Simulation summary

According to rev-vdW-DF2, the surface reaction CH₃C(CH)C(CH₂)(CH₃)O_ads → CH₃C(C)C(CH₂)(CH₃)O_ads + H_ads on single-crystal Ru(0001) (remark: not checked against measurements) has an energy change of the surface reaction, each species adsorbed on its own of -0.55 eV.